Task: estimate the ωB97M-V//ωB97X-D3(BJ) result for the gas-phase dissociation MoCl5(NHMe)⁺ → MoCl4(NHMe)⁺ + Cl (remark: not checked against measurements; the ion is at best metastable).
Answer: ΔE_diss(0 K) 0.94 eV

Task: estimate the r²SCAN-D4//ωB97X-D3(BJ) result for the gas-phase reaction e + TaCl4 → TaCl3 + Cl⁺ + 2e (remark: not checked against measurements; a ground state's spin is unsure).
Answer: thermochemical onset at 0 K 17.47 eV

Q: What does ωB97X-D3(BJ) give for gaseous AlMe2Ph (name: dimethyl(phenyl)aluminium)?
A: The centre-to-ligand Al–C distance is 1.954 Å, the smallest C–Al–C bond angle is 118 ° and the largest ∠C–Al–C is 124 °.

Task: estimate the DD-PBE0 result for N occupying the oxygen site in underdense a-InGaZnO4 (ρ = 5.24 g cm⁻³) (O site originally coordinated by two Zn (2.02, 2.04 Å) and two In (2.22, 2.23 Å), Fermi level at the CBM, relative to ½N2 and ½O2) (remark: a learned potential made the glass; not checked against measurements, and a related check on crystals missed; a single hole may be bound too weakly; one site in one model).
Answer: defect formation energy, q = 0 4.87 eV

Task: estimate the r²SCAN+rVV10 result for the reaction Si-O + NH3 → Si-NH2 + H-O of one molecule with one Si-O bond in amorphous SiO2 network averaging 1/6 OH group per Si atom (model stoichiometry Si36O75H6) (transition state of the reaction at one 1.63 Å bond chosen for a low-energy saddle point, where the Si under attack has 4 O neighbours and the leaving O has 2 Si, its other bond lying at 138° to this one) (remark: the glass is a bond-switching model).
Answer: Bader effective charge of the Si being attacked 3.23 e, Bader charge on the leaving O atom -1.54 e, net Bader charge on the reacting molecule's N -1.52 e and Bader charge q(H) of the transferred atom 0.58 e

Q: What does RPBE on r²SCAN geometries give for Si_Ti in a-Ti38B25N37 (averaged over sites) (remark: not checked against measurements; a learned potential made the glass; some hops don't start from their lowest state; sites were chosen for an easy hop of the host's atom)?
A: The binding energy with an adjacent titanium vacancy, positive when binding is favorable is 0.34 eV, the barrier to jump into a neighbouring Ti vacancy is 0.94 eV and the difference in vacancy-mediated diffusion activation energy from Ti self-diffusion, taken as barrier difference less vacancy binding energy is -0.56 eV.

Task: estimate the PBE0-D3(BJ)/SMD//B3LYP-D4 with 12 explicit outer waters result for the aqueous equilibrium [MoO3(OH)]⁻ + HF + H2O ⇌ [MoO3F(H2O)2]⁻ (remark: not checked against measurements, and ωB97M-V/SMD's mean absolute error on binding constants is 1.8 log units).
Answer: base-10 logarithm of the equilibrium constant at 25 °C -3.3

Q: What does HSE06 (partly with r²SCAN force constants) + T-matrix and Boltzmann transport give for Ni on the Al site in alpha-Al2O3 (No. 167) (defect conc. 1E20/cm3, q = -1, 2 unpaired e⁻, excl. free-carrier scattering) (remark: the same calculation in r2SCAN missed its lab check on dopants that give free carriers; the defect's scattering is probably a little low; leaves out scattering by the defect's spin or reorientation)?
A: The mean inverse phonon lifetime at 2 THz from defect-induced force-constant changes alone is 0.064 ns⁻¹, the mean inverse phonon lifetime at 3 THz from defect-induced force-constant changes alone is 0.33 ns⁻¹, the mean inverse phonon lifetime at 4 THz from defect-induced force-constant changes alone is 1.2 ns⁻¹, the mean inverse phonon lifetime at 6 THz from defect-induced force-constant changes alone is 8.6 ns⁻¹, the mean inverse phonon lifetime at 8 THz from defect-induced force-constant changes alone is 25 ns⁻¹ and the mean inverse phonon lifetime at 12 THz from defect-induced force-constant changes alone is 71 ns⁻¹.

Q: What does DD-PBE0 + transition-state theory with r²SCAN prefactors give for an O vacancy in amorphous In2O3 (180-atom sample no. 5) (remark: a learned potential made the glass; not checked against measurements)?
A: The log10 diffusion coefficient (cm²/s) of the defect with charge +2 at T = 100 °C is -17.1, the log10 diffusion coefficient (cm²/s) of the defect with charge +2 at T = 200 °C is -13.9, the log10 diffusion coefficient (cm²/s) of the defect with charge +2 at T = 300 °C is -11.7 and the log10 diffusion coefficient (cm²/s) of the defect with charge +2 at T = 400 °C is -10.2.

Q: What does ωB97M-V//ωB97X-D3(BJ) give for gaseous ZrCpF3 (name: (cyclopentadienyl)trifluorozirconium)?
A: The Zr 4d character of the excess-electron orbital in the relaxed anion is 66 %, the Zr 5s character of the excess-electron orbital in the relaxed anion is 13 %, the C 2p character of the excess-electron orbital in the relaxed anion is 8 %, the F 2p character of the excess-electron orbital in the relaxed anion is 7 %, the weight of the relaxed anion's excess-electron orbital outside the span of the occupied free-atom shells is 5 % and the root-mean-square radius of the excess electron's orbital at the optimized anion geometry is 1.8 Å.

Task: estimate the scalar-relativistic ωB97M-V result for a pair of neutral Mg and Ta atoms in vacuum (lowest state found, E(AB) − E(A) − E(B)) (remark: not checked against measurements; lacks spin-orbit coupling, which matters here).
Answer: E_int at R = 0.9 Å 162.4 eV, E_int at R = 1 Å 108.5 eV, E_int at R = 1.1 Å 72.09 eV, E_int at R = 1.2 Å 48.18 eV, E_int at R = 1.3 Å 32.75 eV and E_int at R = 1.4 Å 22.55 eV

Task: estimate the RPBE//rev-vdW-DF2 result for the transfer of one C2H5 group from adsorbed Al(Me-amd)(C2H5)2 to the Al/Ir-terminated IrAl(110) surface to leave adsorbed Al(Me-amd)(C2H5) (Me-amd: N,N'-dimethylacetamidinate) (remark: this method puts whole depositions too far uphill).
Answer: ΔrE for separately adsorbed species -0.49 eV

Q: What does rev-vdW-DF2 give for single Ta atom on freestanding monolayer 1H-TaS2 with an O_S substitutional defect in the upper face (remark: not checked against measurements)?
A: The out-of-plane diffusion barrier across the sheet from the top side, from the landing site is 2.53 eV and the Eb(bottom→top) through the sheet, referenced to the landing site is 2.69 eV.

Q: What does optB88-vdW//rev-vdW-DF2 give for the dissociation of adsorbed HCO into adsorbed CO and adsorbed H on the Si-terminated (021) surface of C49-TiSi2 (indexed with a < c < b) (remark: not checked against measurements)?
A: The ΔrE for separately adsorbed species is -0.03 eV.

Task: estimate the r²SCAN+rVV10 result for H2 on unpassivated InP(110) (molecular adsorption, coverage 0.68 nm⁻²).
Answer: surface deformation energy 0.00 eV, adsorbate contribution to the deformation energy 0.00 eV, interaction energy between the deformed adsorbate and the deformed surface -0.10 eV, nonlocal correlation contribution to the adsorption energy (dispersion) -0.04 eV, adsorption-induced change in zero-point energy 0.05 eV and highest normal-mode wavenumber of the adsorbate in the harmonic approximation 4320 cm^-1

Q: What does ωB97M-V//r²SCAN+rVV10 give for InEt3 adsorbed on hydroxylated wurtzite ZnO(0001), with 5.6 bridging OH per nm² (coverage 0.92 per nm², reacted: split into InC4H10 (on O) and C2H5 (on Zn), 1 In-C bond opened) (remark: not checked against measurements; the slab has an unscreened polarization field; other products may be lower)?
A: The reactive adsorption energy E_ads vs. gas-phase adsorbate (more negative = stronger binding) is -2.35 eV.

Task: estimate the r²SCAN result for a Ga atom (bonded to 4 O; 2.90 Å from the defect) at interstitial H (charge -1; as H on metal; nearest metals In at 1.8 Å, Zn at 2.0 Å, In at 2.8 Å, Ga at 2.9 Å and Zn at 3.2 Å) in amorphous mixed oxide of indium, gallium and zinc in the atomic proportions 1:3:2 (remark: such values missed their lab check; a learned potential made the glass; usually not the lowest form at this charge).
Answer: ⁷¹Ga quadrupolar coupling constant C_Q 12.3 MHz and quadrupolar asymmetry parameter ηQ 0.27

Task: estimate the HSE06 on r²SCAN geometries result for Fe_Ga at the Ga core of the 90° Shockley partial dislocation in GaAs (No. 216) (Burgers vector 1/6⟨112⟩, line along ⟨110⟩, glide plane (111), core structure: glide set, with the double-period reconstruction, one defect per 16.0 Å of line) (remark: not checked against measurements).
Answer: lowest-formation-energy charge state in the dislocation core, EF at midgap -1 e, most stable charge state in the bulk with the Fermi level at mid-gap -1 e and charge transition level ε(0/-1) in the bulk, relative to the VBM 0.36 eV

Task: estimate the RPBE//r²SCAN+rVV10 result for N adsorbed on clean Ru(0001), coverage 15.9 nm⁻² (A = 0.76 nm² per surface cell) (remark: a rebuilt layer, which a real surface needn't reach; r2SCAN+rVV10 missed its lab check on level shifts).
Answer: WF 5.35 eV and work function change relative to the unmodified surface 0.56 eV

Q: What does r²SCAN ΔSCF on r²SCAN+rVV10 geometries give for an N atom (bonded to 2 C and Zr, and to Si of the surface) of intact adsorbed Zr(NMe2)4 on amorphous Si3N4 (NH2: 4.3 nm⁻², NH: 4.3 nm⁻²) (θ = 0.86 nm⁻²) (remark: its lab check passed, but had no case like this; one small patch, and a learned potential made the glass; the surface is metastable, as it has a lower form; partly dissociated, with a bond stretched by over 18%; a bond of the surface opens)?
A: The binding energy Eb of the nitrogen 1s level with respect to the vacuum level of the surface without adsorbates (calibrated to one measured line) is 403.46 eV, the ΔBE(N 1s) vs. the substrate peak is 2.44 eV, the N 1s BE shift from the substrate line (initial-state part only) is 2.27 eV and the screening component of the substrate-referenced nitrogen 1s binding-energy shift is 0.17 eV.

Task: estimate the r²SCAN result for a Zn atom (bonded to 4 O; 3.93 Å from the defect) at an O vacancy holding one H (charge +1; as H on metal; the missing O was bonded to 4 In; nearest metals In at 1.9 Å, In at 2.3 Å, In at 2.3 Å, In at 2.4 Å and In at 3.8 Å) in amorphous mixed oxide of indium, gallium and zinc in the atomic proportions 5:1:6 (remark: such values missed their lab check; a learned potential made the glass).
Answer: QCC C_Q for Zn-67 13.8 MHz and quadrupolar asymmetry parameter ηQ 0.64

Task: estimate the RPBE//r²SCAN+rVV10 result for a full inhibitor layer of N,N-dimethylaniline (bound by PhNMe2 → C8H10N* + ½ H2) on clean Cu(111) surface (grafting density 2.0 molecules/nm², 1.48 nm² simulation cell) (remark: r2SCAN+rVV10 missed its lab check on layers' densities and losses; the full layer is unfavourable at 200 °C and 100 Pa; this layer may not form).
Answer: layer-averaged reaction energy per molecule 1.65 eV and reaction energy for returning the most weakly bound molecule to the layer 1.51 eV

Q: What does r²SCAN ΔSCF give for an O atom (neighbours Ga at 1.87 Å (which has 4 O), Zn at 2.00 Å (4 O), Zn at 2.06 Å (3 O), Zn at 2.08 Å (4 O)) in amorphous Ga-Zn-O with Ga:Zn = 1:5 (undefected host, quenched structure no. 1) (remark: not checked against measurements; a learned potential made the glass)?
A: The ΔBE(O 1s) relative to the O mean in the defect-free film is 0.28 eV.

Task: estimate the a mean-field microkinetic model on rev-vdW-DF2 (worse than guessing on published processes) result for thermal ALD of IrSi on Si-terminated IrSi(011) (b < a < c setting) using CpIr(CO)2 followed by SiH3Cl (doses: 10 Pa for 2 s then 100 Pa for 10 s, with 5 s purges) (remark: this model missed its lab check; growth from the precursor alone may be false; the precursor already loosens a ligand as it lands; the model has no sink for the precursor's carbon, so any that stays limits growth; some by-products' volatility is assumed; no growth of IrSi, with solid SiC favoured; that may be false, as this functional puts deposition too far uphill; not yet steady).
Answer: net Ir atom uptake per ALD cycle at 200 °C 0.0054 atoms/nm² and net Si atom uptake per ALD cycle at 200 °C 0.0090 atoms/nm²